Simulation summary

Q: What does MS-B86bl give for HfTi2Te4Se2 [C2/c] (remark: doubtful: it includes the strain energy of another functional's geometry)?
A: The energy relative to the composition-weighted average of HfTi2Se6 and HfTi2Te6 in their P-31c forms is 5.041 meV atom⁻¹.